DFT results

We ran SevenNet-l3i5 (machine-learned potential) on ordered Ga$_{0.5}$Al$_{0.5}$N (#166) (external pressure of 16 GPa) and found that its volume is 8.6 Å³ per atom.
We ran r2SCAN on ZnAlB4 (P6/mmm) and found that its density of states within about 0.2 eV of the Fermi level is 0.120 states/eV per atom.
When Hf2ZrSe4Te2 (P3m1) (at 2 GPa) is calculated with rev-vdW-DF2, the theoretical band gap is 0.00 eV.
We ran MACE-MPA-0 (machine-learned potential) on hafnium scandium titanium phosphide (HfScTi$_2$P$_2$) (#99) and found that its highest zone-centre vibration of the computed cell is 345.8 cm⁻¹ and its energy of mixing from ScTiP and HfTiP in the P4/nmm structure is 5.268 meV/atom.